First-principles data

monoclinic ZrO2 in P21/c, N interstitial defect (N(i)), spin state with total moment 0 μB for defect charge +5 and 1 μB for defect charge +4, metastable form of the defect at charge +5; r2SCAN (remark: one charge is never the lowest (negative U); an unsure charge correction; one charge would lose its carrier to a band; the host also self-traps holes; such energies were too low in their lab check); vertical photoionisation energy for hole release from charge state +5 1.17 eV